PBEsol predicts that K4Ag2AsBi in Amm2 (biaxial ε∥ = +3%, (001) plane) has an E(ε) − E(0) of 4.758 meV per atom and an average in-plane normal stress (+ tensile, − compressive) of 0.760 GPa.
MACE-MPA-0 (machine-learned potential) predicts that MnPt3O8 in C2/m ((001) in-plane biaxial strain of +1.5%, no out-of-plane cell relaxation) has an E(ε) − E(0) of 4.615 meV per atom and an average in-plane normal stress (+ tensile, − compressive) of 4.080 GPa.